According to hybrid DFT (HSE06), BaS₂Se₄Sr₅ (Cm) has a formation energy referenced to the P3̄m1 phases of Ba₃SSe₂ and Sr₃SSe₂ of 8.270 meV/atom.